Calculated properties

amorphous SiO2 surface with OH at an areal density of 4.1 nm⁻², Cl atom (in Cl2MoO; bonded to Mo; accepting an H bond from O; one of 2 alike) of the adsorbed product of the step O-H* + O-MoOCl3* → (O)2MoOCl2* + HCl (earlier: MoOCl4 binds at O-H and loses Cl as HCl), at a coverage of 0.69/nm² by r2SCAN ΔSCF on r2SCAN+rVV10 geometries (remark: not checked against measurements; one small patch, and a learned potential made the glass; the surface is metastable, as it has a lower form; the product may have lower forms) -> core-level Cl 2p3/2 binding-energy shift (relative to Cl bonded to Mo in gaseous MoOCl4) -0.79 eV, initial-state part of the Cl 2p3/2 shift (relative to Cl bonded to Mo in gaseous MoOCl4) -0.36 eV, final-state (screening) part of the Cl 2p3/2 shift (relative to Cl bonded to Mo in gaseous MoOCl4) -0.43 eV